Relaxed structures from a DFT study of an O vacancy holding one H in amorphous In-Ti oxide (In:Ti = 5:1)

They can include metastable forms and reference structures, such as a clean host or a free molecule. Learned potentials proposed many of the starting structures, and made any amorphous part.

A periodic cell (HIn50O94Ti10, charge +1), relaxed in r2SCAN:
155
Lattice="12.5954 0 0 0 12.5954 0 0 0 12.5954" pbc="T T T"
O 9.903 0.084 0.199
In 4.423 10.986 0.169
In 1.264 9.38 0.267
In 7.687 0.106 0.37
In 10.033 10.504 0.354
O 5.555 0.283 0.465
O 12.451 1.067 0.475
In 1.495 2.345 0.454
O 7.78 7.331 0.533
O 3.535 2.201 0.643
O 0.772 7.365 0.607
O 2.212 11.31 0.559
In 4.543 7.189 0.675
O 7.984 10.67 0.816
O 7.808 3.148 0.873
O 10.497 5.43 0.892
In 7.915 5.279 1.012
In 11.159 7.422 1.01
In 4.973 3.522 1.308
O 5.718 5.44 1.533
O 2.852 8.564 1.685
In 7.587 8.91 1.843
O 9.822 8.805 1.879
In 11.145 0.672 2.009
O 4.902 10.902 2.197
O 0.878 3.176 2.344
In 11.564 4.221 2.259
O 0.66 5.649 2.31
O 5.692 8.027 2.316
O 0.556 9.627 2.373
O 7.689 0.532 2.46
Ti 1.378 7.502 2.526
In 5.258 0.391 2.58
O 10.281 2.492 2.56
O 10.488 11.345 2.589
In 1.722 11.434 2.605
O 3.067 6.357 2.748
In 8.015 2.649 2.858
O 5.859 2.508 2.986
O 3.433 3.49 2.987
Ti 2.164 4.81 2.986
O 3.081 0.408 3.14
O 7.956 5.052 3.08
O 11.975 7.477 3.231
In 4.185 9.299 3.256
O 0.299 0.322 3.362
In 6.166 6.314 3.491
In 11.209 9.457 3.461
In 8.603 11.563 3.467
In 1.821 1.95 3.76
O 7.549 9.811 3.765
O 11.115 4.526 4.284
O 2.662 10.53 4.293
O 1.854 7.884 4.375
O 5.391 0.215 4.651
In 4.821 3.157 4.729
O 7.703 7.209 4.699
O 1.851 5.041 4.775
O 5.047 5.262 4.839
In 10.437 2.177 4.907
O 8.447 3.12 4.895
H 12.413 3.45 4.857
In 8.969 5.272 4.877
O 12.434 10.665 4.911
O 4.704 8.266 4.955
O 9.842 9.401 5.106
O 0.274 2.653 5.228
In 12.152 6.295 5.181
In 3.412 6.522 5.211
Ti 12.43 12.445 5.235
In 3.429 12.401 5.308
O 3.092 2.199 5.431
Ti 8.064 8.833 5.382
Ti 1.267 9.381 5.358
O 8.512 12.24 5.372
O 1.437 0.147 5.945
O 10.234 6.381 6.023
O 12.433 8.313 5.998
In 6.533 11.982 6.136
In 1.655 3.694 6.52
O 6.767 9.895 6.492
O 5.631 2.798 6.615
O 2.168 9.783 6.791
O 7.78 5.137 6.894
O 0.277 5.275 6.898
In 4.585 9.103 6.91
O 4.533 11.494 6.881
O 9.784 2.33 7.029
In 7.664 2.93 6.987
O 11.659 12.569 6.971
In 9.536 0.13 7.141
O 3.331 7.346 7.076
In 10.784 9.112 7.068
O 8.647 8.275 7.212
O 3.221 4.749 7.403
O 7.461 0.748 7.466
In 9.406 6.312 7.922
O 9.554 10.719 7.966
In 0.718 0.647 8.133
O 2.035 2.284 8.07
Ti 6.565 6.02 8.119
O 5.883 7.732 8.104
In 4.311 3.08 8.206
Ti 2.673 6.337 8.461
In 7.694 9.676 8.521
O 10.915 7.607 8.6
In 12.348 6.03 8.756
O 1.276 7.561 8.784
In 1.613 9.622 8.813
O 11.987 10.012 8.784
O 5.63 4.735 8.915
O 3.987 9.63 8.932
O 2.035 11.828 8.902
In 10.176 2.724 9.028
In 4.284 11.73 8.966
O 10.515 4.852 9.098
O 6.627 11.47 9.149
O 7.911 2.635 9.163
O 9.871 0.405 9.334
Ti 7.003 0.693 9.331
O 5.2 1.212 9.254
O 7.842 6.367 9.343
O 12.191 2.05 9.435
Ti 10.744 11.313 9.543
O 1.484 5.118 9.596
O 3.729 6.695 9.838
In 1.422 3.072 10.008
O 3.573 3.298 10.175
In 5.076 8.325 10.197
O 7.249 8.778 10.373
In 11.266 8.515 10.485
O 12.142 12.078 10.541
O 9.897 10.305 10.748
In 4.677 4.987 10.872
O 12.094 6.479 10.942
O 1.504 9.821 10.886
O 3.929 12.042 11.006
O 7.477 0.956 11.104
In 1.66 11.929 11.076
O 1.962 1.37 11.176
O 10.047 2.957 11.184
Ti 7.817 7.197 11.194
In 7.759 3.088 11.307
In 10.411 5.154 11.292
O 9.673 7.364 11.324
In 11.195 1.179 11.383
In 4.306 1.577 11.378
O 5.877 6.655 11.43
O 8.281 5.134 11.543
O 5.664 3.317 11.817
In 1.352 5.829 11.751
O 0.623 3.874 11.931
O 4.595 9.03 12.113
O 3.311 5.637 12.45
O 11.666 9.242 12.464

A periodic cell (HIn50O94Ti10, charge +1), relaxed in HSE06:
155
Lattice="12.5954 0 0 0 12.5954 0 0 0 12.5954" pbc="T T T"
O 9.911 0.054 0.205
In 4.401 10.978 0.163
In 1.241 9.385 0.268
In 10.037 10.486 0.347
In 7.68 0.055 0.365
O 5.561 0.253 0.491
O 12.42 1.142 0.489
In 1.502 2.36 0.452
O 7.792 7.34 0.504
O 3.54 2.217 0.625
O 0.786 7.367 0.625
O 2.198 11.308 0.562
In 4.544 7.199 0.667
O 7.987 10.629 0.763
O 7.748 3.178 0.899
O 10.572 5.445 0.877
In 7.846 5.299 1.008
In 11.208 7.42 1.089
In 5.014 3.486 1.314
O 5.692 5.434 1.538
O 2.847 8.566 1.696
In 7.607 8.905 1.835
O 9.841 8.814 1.879
In 11.134 0.675 2.011
O 4.859 10.891 2.186
O 0.906 3.196 2.348
In 11.579 4.222 2.268
O 5.705 8.025 2.31
O 7.721 0.515 2.45
O 0.674 5.668 2.36
O 0.542 9.655 2.353
O 10.281 2.502 2.541
Ti 1.401 7.503 2.534
In 5.254 0.363 2.589
In 1.726 11.434 2.608
O 10.474 11.365 2.62
O 3.057 6.369 2.747
In 8.022 2.63 2.852
O 5.863 2.478 3.013
O 3.456 3.511 2.961
Ti 2.182 4.813 2.994
O 3.079 0.408 3.147
O 7.951 5.105 3.078
O 11.977 7.507 3.237
In 4.178 9.297 3.251
O 0.305 0.329 3.356
In 6.169 6.33 3.494
In 11.208 9.482 3.47
In 8.609 11.577 3.513
In 1.833 1.955 3.761
O 7.585 9.805 3.757
O 11.118 4.551 4.272
O 2.649 10.526 4.297
O 1.837 7.893 4.375
O 5.401 0.108 4.637
In 4.811 3.195 4.723
O 7.686 7.233 4.732
O 1.926 5.018 4.775
O 5.042 5.288 4.825
In 10.433 2.165 4.909
O 8.458 3.12 4.877
H 12.419 3.463 4.85
In 8.955 5.26 4.877
O 12.444 10.683 4.909
O 4.683 8.288 4.954
O 9.843 9.39 5.115
O 0.296 2.683 5.22
In 12.108 6.324 5.183
In 3.409 6.544 5.201
Ti 12.445 12.457 5.221
In 3.435 12.382 5.301
O 3.111 2.204 5.412
Ti 8.07 8.839 5.392
Ti 1.257 9.389 5.368
O 8.507 12.212 5.42
O 1.444 0.158 5.917
O 10.204 6.351 6.033
O 12.409 8.333 5.985
In 6.525 11.973 6.172
In 1.661 3.719 6.513
O 6.768 9.887 6.514
O 5.635 2.814 6.604
O 2.104 9.799 6.807
O 11.678 0.002 6.948
O 7.777 5.112 6.898
O 0.295 5.317 6.871
In 4.611 9.063 6.92
O 4.526 11.513 6.9
O 9.768 2.325 7.044
In 7.663 2.916 6.995
O 3.283 7.358 7.057
In 10.781 9.118 7.079
In 9.549 0.134 7.165
O 8.661 8.3 7.229
O 3.221 4.753 7.419
O 7.459 0.745 7.485
In 9.394 6.322 7.933
O 9.581 10.731 7.982
In 0.731 0.661 8.11
O 2.016 2.304 8.053
Ti 6.554 5.972 8.116
O 5.851 7.639 8.055
In 4.316 3.089 8.2
Ti 2.669 6.339 8.45
In 7.728 9.714 8.533
O 10.927 7.599 8.582
In 12.349 6.03 8.743
O 1.284 7.56 8.809
In 1.596 9.618 8.831
O 11.983 10.005 8.818
O 5.631 4.7 8.927
O 4.02 9.621 8.916
O 2.021 11.836 8.91
In 10.186 2.726 9.035
In 4.28 11.719 8.973
O 10.52 4.853 9.096
O 7.913 2.612 9.179
O 6.645 11.487 9.157
O 9.916 0.392 9.34
Ti 6.993 0.706 9.345
O 5.204 1.209 9.259
O 7.824 6.33 9.332
O 12.199 2.037 9.441
O 1.475 5.12 9.574
Ti 10.765 11.303 9.575
O 3.745 6.681 9.796
In 1.423 3.075 10.004
O 3.569 3.29 10.161
In 5.068 8.307 10.192
O 7.221 8.748 10.321
In 11.233 8.482 10.483
O 12.129 12.056 10.606
O 9.896 10.29 10.744
In 4.663 4.981 10.87
O 12.085 6.475 10.933
O 1.547 9.836 10.9
O 3.933 12.054 11.006
O 7.478 0.949 11.119
In 1.661 11.936 11.075
O 1.955 1.371 11.182
O 10.047 2.955 11.18
Ti 7.797 7.179 11.16
O 9.622 7.33 11.212
In 7.756 3.078 11.322
In 10.394 5.169 11.292
In 11.188 1.177 11.392
In 4.286 1.587 11.368
O 5.871 6.641 11.421
O 8.276 5.117 11.564
In 1.343 5.846 11.732
O 5.656 3.314 11.81
O 0.679 3.886 11.917
O 4.604 9.028 12.104
O 3.302 5.7 12.402
O 11.646 9.199 12.451

A periodic cell (HIn50O94Ti10, charge +1), relaxed in r2SCAN:
155
Lattice="12.5954 0 0 0 12.5954 0 0 0 12.5954" pbc="T T T"
O 9.914 0.06 0.174
In 4.469 11.004 0.157
In 1.253 9.337 0.267
In 7.717 0.14 0.367
O 5.577 0.306 0.433
O 12.48 0.932 0.42
In 1.473 2.297 0.406
In 10.05 10.475 0.369
O 7.819 7.34 0.512
O 2.261 11.253 0.501
In 4.535 7.213 0.631
O 0.812 7.313 0.622
O 3.51 2.185 0.652
O 7.936 3.16 0.941
O 10.493 5.447 0.875
O 8.008 10.706 0.888
In 7.825 5.278 1.019
In 11.218 7.402 1.142
In 4.766 3.641 1.361
O 5.651 5.492 1.536
O 2.891 8.474 1.665
O 9.834 8.815 1.922
In 7.607 8.897 1.851
In 11.203 0.67 2.014
O 0.741 3.07 2.242
In 11.463 4.111 2.187
O 4.9 10.951 2.19
O 0.579 5.561 2.295
O 5.684 8.065 2.293
O 0.524 9.771 2.26
In 5.255 0.472 2.54
O 7.656 0.601 2.456
Ti 1.453 7.411 2.519
O 10.463 11.389 2.593
In 1.73 11.474 2.558
O 10.307 2.394 2.711
O 2.916 6.241 2.901
O 5.819 2.6 2.984
In 8.077 2.684 2.965
O 3.082 0.458 3.076
O 3.291 3.571 3.052
O 7.84 5.094 3.093
O 12.046 7.55 3.2
In 4.165 9.345 3.238
Ti 1.849 4.717 3.261
O 0.297 0.269 3.4
In 8.554 11.594 3.394
In 6.056 6.362 3.505
In 11.269 9.553 3.465
In 1.716 1.896 3.715
O 7.555 9.835 3.758
O 10.987 4.771 4.122
O 1.926 8.126 4.256
O 2.692 10.62 4.274
H 1.159 3.52 4.51
O 5.433 0.24 4.612
In 4.729 3.182 4.724
O 7.623 7.274 4.7
O 4.96 5.289 4.855
In 8.806 5.458 4.877
O 4.698 8.306 4.935
O 12.438 10.691 4.914
O 8.587 3.274 4.994
O 1.524 5.562 4.985
In 12.113 6.35 5.142
O 9.867 9.365 5.1
In 3.346 6.625 5.195
Ti 1.281 9.469 5.324
O 8.59 12.291 5.312
In 3.48 12.429 5.282
O 3.044 2.064 5.434
Ti 8.08 8.899 5.374
Ti 12.573 12.528 5.432
O 12.432 1.873 5.461
In 10.88 3.24 5.555
O 12.464 8.295 5.952
O 10.221 6.287 6.097
In 6.579 12.02 6.096
O 1.546 12.46 6.141
O 6.836 9.956 6.448
In 1.469 3.425 6.462
O 5.595 2.807 6.589
O 12.297 4.563 6.811
O 2.29 9.601 6.766
O 7.676 5.205 6.894
In 4.567 9.138 6.898
O 4.586 11.485 6.859
In 7.638 2.975 6.965
In 9.539 0.135 7.118
O 9.818 2.32 7.092
In 10.809 9.066 7.054
O 11.634 12.389 7.082
O 3.689 7.149 7.152
O 8.666 8.27 7.217
O 2.988 4.597 7.306
O 7.484 0.785 7.432
In 9.332 6.338 7.996
O 9.532 10.697 7.963
O 1.957 2.138 8.089
Ti 6.445 6.122 8.051
In 4.231 3.055 8.155
O 5.976 7.948 8.152
In 0.602 0.528 8.364
Ti 2.729 6.231 8.422
O 1.285 7.383 8.421
O 10.99 7.505 8.535
In 7.644 9.642 8.516
In 12.31 5.837 8.644
O 5.398 4.888 8.789
In 1.629 9.504 8.771
O 11.991 9.91 8.765
O 3.945 9.624 8.944
O 2.05 11.716 8.911
In 4.272 11.73 8.934
In 10.099 2.716 9.11
O 10.417 4.836 9.131
O 6.637 11.489 9.118
O 5.198 1.219 9.217
O 7.866 2.676 9.152
O 9.834 0.385 9.343
Ti 6.997 0.707 9.309
O 7.691 6.339 9.328
O 12.124 2.09 9.494
O 1.448 5.052 9.521
Ti 10.718 11.27 9.468
O 3.589 6.723 9.927
In 1.421 3.028 9.992
O 3.58 3.28 10.153
In 5.038 8.327 10.194
O 12.218 12.12 10.322
O 7.246 8.804 10.423
In 11.323 8.449 10.45
O 1.406 9.698 10.849
O 9.972 10.318 10.757
In 4.664 4.985 10.863
O 12.132 6.437 10.88
O 3.968 12.039 10.983
O 7.46 0.976 11.091
O 1.975 1.311 11.142
O 9.633 7.317 11.098
In 1.708 11.84 11.059
O 10.019 2.939 11.248
Ti 7.795 7.205 11.174
In 10.381 5.181 11.3
In 11.19 1.125 11.352
In 4.335 1.577 11.39
In 7.751 3.085 11.376
O 5.834 6.664 11.421
O 8.238 5.133 11.554
In 1.365 5.79 11.732
O 5.653 3.347 11.873
O 0.634 3.837 11.888
O 4.589 9.052 12.099
O 3.318 5.576 12.478
O 11.628 9.136 12.465

A periodic cell (HIn50O94Ti10, charge +1), relaxed in HSE06:
155
Lattice="12.5954 0 0 0 12.5954 0 0 0 12.5954" pbc="T T T"
O 9.923 0.023 0.167
In 4.457 11 0.152
In 1.214 9.365 0.272
In 10.043 10.458 0.342
In 7.707 0.091 0.356
O 12.46 0.986 0.433
In 1.472 2.315 0.418
O 5.575 0.292 0.458
O 7.811 7.349 0.494
O 2.274 11.262 0.505
O 3.506 2.226 0.64
In 4.535 7.231 0.618
O 0.807 7.339 0.632
O 7.997 10.664 0.804
O 10.552 5.455 0.862
O 7.843 3.196 0.964
In 7.752 5.3 1.013
In 11.225 7.412 1.147
In 4.825 3.589 1.39
O 5.61 5.485 1.539
O 2.872 8.478 1.675
In 7.611 8.906 1.832
O 9.848 8.84 1.9
In 11.199 0.663 2.015
In 11.471 4.107 2.187
O 0.445 9.898 2.194
O 4.898 10.925 2.176
O 0.765 3.087 2.269
O 0.603 5.564 2.285
O 5.688 8.061 2.29
O 7.673 0.58 2.442
Ti 1.475 7.384 2.505
In 5.276 0.428 2.561
O 10.285 2.405 2.598
O 10.433 11.426 2.642
In 1.73 11.496 2.558
O 2.906 6.235 2.901
O 5.82 2.564 3.025
In 8.092 2.671 2.954
O 3.104 0.452 3.078
O 3.299 3.59 3.065
O 7.831 5.153 3.084
O 12.056 7.582 3.176
In 4.149 9.346 3.229
Ti 1.839 4.707 3.269
O 0.313 0.302 3.404
In 8.549 11.612 3.448
In 6.053 6.38 3.507
In 11.269 9.588 3.451
In 1.762 1.899 3.718
O 7.599 9.82 3.745
O 11.034 4.745 4.122
O 1.892 8.148 4.228
O 2.679 10.62 4.263
H 1.213 3.512 4.55
O 5.457 0.128 4.61
In 4.727 3.214 4.735
O 7.617 7.277 4.737
O 4.941 5.315 4.838
In 8.769 5.437 4.885
O 4.664 8.325 4.931
O 12.45 10.703 4.916
O 8.573 3.275 4.973
O 1.489 5.584 4.95
In 12.095 6.389 5.089
O 9.88 9.331 5.098
In 3.318 6.639 5.159
Ti 1.268 9.477 5.322
In 3.498 12.405 5.28
O 3.082 2.05 5.433
Ti 8.098 8.894 5.372
O 8.587 12.273 5.359
Ti 12.59 12.561 5.423
O 12.415 1.885 5.468
In 10.938 3.323 5.653
O 12.451 8.297 5.947
O 10.233 6.162 6.101
In 6.582 12.001 6.145
O 1.557 12.488 6.097
In 1.498 3.385 6.49
O 6.866 9.939 6.453
O 5.608 2.828 6.586
O 2.243 9.62 6.772
O 12.349 4.536 6.864
O 7.677 5.189 6.904
In 4.539 9.105 6.903
O 4.587 11.468 6.872
In 7.648 2.962 6.96
In 9.56 0.15 7.133
O 9.814 2.351 7.104
O 3.582 7.163 7.109
In 10.818 9.07 7.061
O 11.655 12.409 7.076
O 8.698 8.266 7.216
O 2.995 4.577 7.328
O 7.493 0.79 7.444
In 9.343 6.327 7.988
O 9.556 10.698 7.964
O 1.922 2.115 8.112
Ti 6.465 6.091 8.073
O 5.947 7.877 8.109
In 4.276 3.077 8.169
In 0.576 0.525 8.4
Ti 2.705 6.233 8.414
O 1.275 7.393 8.491
O 10.996 7.485 8.517
In 7.668 9.647 8.5
In 12.308 5.825 8.662
O 5.444 4.853 8.814
In 1.62 9.508 8.79
O 11.982 9.892 8.793
O 3.962 9.619 8.934
O 2.046 11.72 8.918
In 4.27 11.723 8.936
In 10.089 2.715 9.133
O 10.416 4.83 9.146
O 6.66 11.499 9.101
O 5.211 1.214 9.213
O 7.866 2.655 9.163
O 9.855 0.375 9.333
Ti 6.995 0.712 9.315
O 7.713 6.327 9.325
O 12.112 2.092 9.537
O 1.448 5.057 9.529
Ti 10.723 11.261 9.476
O 3.645 6.707 9.845
In 1.426 3.031 9.999
O 3.584 3.273 10.145
In 5.044 8.319 10.18
O 12.214 12.117 10.331
In 11.287 8.42 10.433
O 7.235 8.777 10.37
O 9.962 10.316 10.737
In 4.648 4.987 10.868
O 12.107 6.426 10.884
O 1.46 9.73 10.869
O 3.983 12.057 10.98
O 7.455 0.968 11.1
O 9.603 7.308 11.072
In 1.728 11.851 11.061
O 1.973 1.315 11.161
Ti 7.783 7.195 11.156
O 9.996 2.929 11.261
In 10.356 5.181 11.31
In 11.188 1.123 11.365
In 4.318 1.588 11.394
In 7.739 3.077 11.393
O 5.838 6.658 11.41
O 8.228 5.128 11.572
In 1.334 5.805 11.739
O 5.639 3.348 11.868
O 0.672 3.846 11.889
O 4.615 9.056 12.086
O 3.295 5.675 12.411
O 11.606 9.114 12.423

A periodic cell (HIn50O94Ti10, charge +1), relaxed in r2SCAN:
155
Lattice="12.5954 0 0 0 12.5954 0 0 0 12.5954" pbc="T T T"
O 9.935 0.151 0.213
In 4.47 11.024 0.208
In 1.287 9.412 0.26
In 10.05 10.567 0.286
In 7.729 0.152 0.418
O 7.791 7.351 0.526
O 5.615 0.307 0.555
O 12.476 1.096 0.565
In 1.557 2.322 0.577
O 0.702 7.428 0.613
In 11.067 7.442 0.645
O 2.252 11.349 0.562
O 3.598 2.194 0.694
In 4.567 7.242 0.658
O 7.996 10.676 0.698
O 7.903 3.172 0.924
O 10.46 5.415 0.887
In 7.93 5.311 1.046
In 4.997 3.576 1.351
O 5.731 5.502 1.537
O 2.858 8.529 1.634
O 9.89 8.751 1.789
In 7.626 8.958 1.803
In 11.15 0.655 2.09
O 0.716 5.566 2.124
In 11.594 4.261 2.233
O 5.704 8.094 2.299
O 0.552 9.665 2.318
O 4.813 10.949 2.263
O 7.819 0.56 2.529
O 0.885 3.116 2.522
Ti 1.343 7.45 2.514
O 10.488 11.287 2.502
In 5.204 0.433 2.647
In 1.726 11.458 2.59
O 10.397 2.496 2.741
O 2.976 6.343 2.822
In 8.066 2.67 2.921
O 5.891 2.522 3.028
O 3.515 3.649 2.953
Ti 2.106 4.756 3.074
O 7.894 5.11 3.117
O 3.038 0.476 3.21
In 4.119 9.271 3.248
O 0.271 0.242 3.391
O 12.15 7.442 3.363
In 11.235 9.382 3.362
In 6.118 6.403 3.514
In 8.73 11.615 3.569
O 7.633 9.836 3.708
In 1.64 1.821 3.98
O 11.027 4.7 4.212
O 1.963 7.986 4.347
O 2.63 10.532 4.276
O 5.301 0.274 4.732
In 4.788 3.219 4.726
O 7.672 7.29 4.735
O 1.653 5.172 4.832
O 10.7 0.566 4.867
O 8.536 3.195 4.919
O 5.027 5.322 4.872
In 8.91 5.433 4.876
O 4.734 8.263 4.943
O 12.401 10.547 4.934
In 10.69 2.719 5.008
O 9.902 9.324 5.056
In 12.183 6.273 5.247
In 3.383 6.564 5.222
In 3.364 12.237 5.326
Ti 12.301 12.309 5.297
O 2.925 2.549 5.427
H 0.053 2.659 5.354
Ti 8.068 8.93 5.368
Ti 1.266 9.332 5.408
O 8.396 11.869 5.522
O 1.405 0.329 5.833
O 10.246 6.413 6.057
O 12.538 8.23 6.137
In 6.462 12.011 6.225
O 6.712 9.864 6.528
O 5.618 2.859 6.601
In 1.595 3.783 6.57
O 2.17 9.907 6.798
In 7.689 2.967 6.949
O 7.793 5.156 6.891
In 4.637 9.075 6.921
O 4.511 11.505 6.924
In 9.618 0.179 6.958
O 9.913 2.373 6.985
O 0.091 5.139 6.998
In 10.815 9.093 7.038
O 3.235 7.425 7.079
O 8.691 8.33 7.221
O 11.786 12.413 7.16
O 7.527 0.847 7.4
O 3.18 4.824 7.465
In 9.417 6.331 7.941
O 9.64 10.762 7.892
In 0.798 0.689 8.148
O 2.06 2.352 8.098
Ti 6.579 5.993 8.146
O 5.84 7.636 8.09
In 4.304 3.117 8.211
Ti 2.681 6.396 8.517
In 7.799 9.769 8.516
O 10.936 7.595 8.614
In 1.645 9.653 8.813
O 12.031 10.001 8.794
In 12.352 6.024 8.855
O 1.26 7.581 8.867
O 4.046 9.651 8.933
O 2.116 11.881 8.927
In 10.214 2.702 9.023
O 5.645 4.709 8.955
In 4.349 11.753 9.007
O 7.961 2.682 9.149
O 10.506 4.846 9.131
O 6.695 11.543 9.056
O 9.857 0.47 9.23
O 5.269 1.258 9.239
Ti 7.087 0.776 9.3
O 7.871 6.373 9.361
Ti 10.783 11.423 9.437
O 12.238 2.097 9.477
O 1.499 5.156 9.698
O 3.768 6.74 9.861
In 1.457 3.098 10.085
O 3.604 3.307 10.209
In 5.122 8.363 10.198
O 7.286 8.797 10.323
In 11.266 8.639 10.393
O 12.179 12.137 10.507
O 9.897 10.43 10.643
In 4.691 5.015 10.893
O 1.62 9.865 10.888
O 4.013 12.098 11.041
O 7.484 0.984 11.111
O 12.044 6.456 11.057
In 1.71 11.961 11.082
O 1.989 1.395 11.249
O 10.059 2.93 11.201
Ti 7.833 7.224 11.188
In 7.786 3.103 11.338
In 10.409 5.077 11.299
In 11.287 1.215 11.436
In 4.361 1.613 11.408
O 5.913 6.689 11.421
O 9.706 7.486 11.378
O 8.3 5.161 11.562
O 5.704 3.356 11.863
In 1.332 5.815 11.877
O 0.653 3.842 12.045
O 4.69 9.087 12.12
O 11.7 9.36 12.342
O 3.336 5.681 12.454

A periodic cell (HIn50O94Ti10, charge +1), relaxed in HSE06:
155
Lattice="12.5954 0 0 0 12.5954 0 0 0 12.5954" pbc="T T T"
O 9.948 0.129 0.208
In 4.443 11.016 0.201
In 1.267 9.406 0.257
In 10.065 10.563 0.291
In 7.726 0.115 0.414
O 7.793 7.351 0.514
O 5.624 0.267 0.587
O 12.452 1.166 0.575
In 1.568 2.334 0.58
O 0.691 7.42 0.623
In 11.067 7.431 0.64
O 2.225 11.345 0.559
O 3.608 2.193 0.692
In 4.567 7.253 0.655
O 8.018 10.654 0.701
O 7.861 3.197 0.947
O 10.501 5.404 0.876
In 7.897 5.319 1.044
In 5.029 3.555 1.352
O 5.721 5.5 1.53
O 2.843 8.52 1.63
O 9.91 8.744 1.783
In 7.645 8.944 1.802
In 11.142 0.654 2.086
O 0.714 5.567 2.156
O 4.735 10.942 2.25
In 11.6 4.263 2.255
O 5.706 8.093 2.298
O 0.537 9.674 2.301
O 7.889 0.56 2.501
O 0.912 3.124 2.537
Ti 1.33 7.445 2.519
O 10.484 11.29 2.515
In 5.144 0.419 2.644
In 1.715 11.452 2.588
O 10.407 2.494 2.747
O 2.939 6.359 2.833
In 8.061 2.644 2.92
O 3.545 3.718 2.916
O 5.878 2.493 3.05
Ti 2.104 4.757 3.093
O 7.891 5.154 3.115
O 3.017 0.473 3.219
In 4.093 9.263 3.235
O 0.263 0.235 3.385
O 12.154 7.45 3.376
In 11.235 9.382 3.362
In 6.124 6.411 3.504
In 8.723 11.603 3.569
O 7.661 9.816 3.708
In 1.622 1.805 3.996
O 11.022 4.693 4.221
O 1.942 8.005 4.348
O 2.601 10.523 4.273
O 5.292 0.169 4.704
In 4.771 3.273 4.713
O 1.656 5.199 4.838
O 7.66 7.292 4.763
O 10.735 0.576 4.896
O 8.528 3.199 4.906
O 5.009 5.362 4.853
In 8.894 5.419 4.88
O 4.711 8.305 4.942
O 12.397 10.557 4.937
In 10.681 2.716 5.009
O 9.9 9.313 5.061
In 3.37 6.605 5.201
In 12.165 6.28 5.251
In 3.364 12.182 5.326
Ti 12.315 12.313 5.3
O 2.901 2.628 5.381
H 0.042 2.66 5.353
Ti 8.085 8.912 5.378
Ti 1.243 9.337 5.417
O 8.399 11.933 5.506
O 1.426 0.335 5.808
O 10.227 6.383 6.058
O 12.512 8.239 6.131
In 6.468 12.003 6.22
O 6.743 9.867 6.535
O 5.607 2.872 6.582
In 1.6 3.817 6.571
O 2.111 9.915 6.811
O 7.789 5.134 6.91
In 4.679 9.045 6.931
O 4.521 11.508 6.936
In 9.63 0.181 6.966
O 9.893 2.371 6.987
In 7.679 2.947 6.951
O 0.098 5.164 6.999
In 10.811 9.095 7.048
O 3.244 7.425 7.071
O 8.707 8.34 7.232
O 11.819 12.421 7.157
O 7.512 0.836 7.416
O 3.181 4.828 7.487
In 9.427 6.322 7.944
O 9.658 10.77 7.893
In 0.811 0.703 8.148
O 2.049 2.369 8.084
O 5.857 7.592 8.065
In 4.311 3.132 8.206
Ti 6.593 5.97 8.162
Ti 2.696 6.403 8.51
In 7.822 9.789 8.523
O 10.942 7.587 8.612
In 1.625 9.652 8.826
O 12.021 9.993 8.823
In 12.363 6.03 8.859
O 1.281 7.58 8.864
O 4.089 9.645 8.922
O 2.114 11.888 8.935
In 10.218 2.695 9.023
O 5.654 4.699 8.962
In 4.35 11.742 9.012
O 10.517 4.839 9.133
O 6.714 11.548 9.08
O 9.896 0.463 9.216
O 5.273 1.251 9.242
O 7.961 2.658 9.156
Ti 7.073 0.776 9.309
O 7.889 6.355 9.363
O 12.247 2.098 9.487
Ti 10.799 11.42 9.451
O 1.507 5.165 9.692
O 3.795 6.737 9.828
In 1.464 3.106 10.082
O 3.609 3.305 10.196
In 5.132 8.357 10.2
O 7.294 8.772 10.3
In 11.222 8.625 10.391
O 12.172 12.135 10.533
O 9.899 10.434 10.637
In 4.689 5.017 10.891
O 1.645 9.876 10.896
O 4.017 12.11 11.042
O 7.484 0.98 11.122
O 12.041 6.445 11.051
In 1.71 11.967 11.081
O 10.059 2.926 11.194
Ti 7.829 7.21 11.176
O 1.989 1.398 11.253
In 7.785 3.091 11.35
In 10.4 5.077 11.294
In 11.287 1.217 11.441
In 4.338 1.624 11.398
O 5.927 6.684 11.406
O 9.695 7.46 11.372
O 8.3 5.146 11.574
O 5.697 3.353 11.857
In 1.332 5.829 11.864
O 0.72 3.854 12.037
O 4.704 9.087 12.115
O 11.687 9.34 12.323
O 3.337 5.74 12.411
